First-principles data

compound & theory & closest C-C approach [Å] & shortest C-Ta contact [Å] & closest Ta-Ta approach [Å] \\
\hline
Σ17 (410)[001] symmetric tilt grain boundary in rock-salt TaC & r2SCAN & 3.03 & 2.06 & 3.01 \\